r²SCAN+rVV10 run on CaZn2Sb2 (P-3m1) finished: main component V_zz of the calcium EFG tensor = 0.17 10²¹ V/m², Ca quadrupolar asymmetry parameter η_Q = 0.00, highest nuclear quadrupole resonance frequency of calcium-43 = 0.04 MHz, ⁴³Ca quadrupolar coupling constant = 0.17 MHz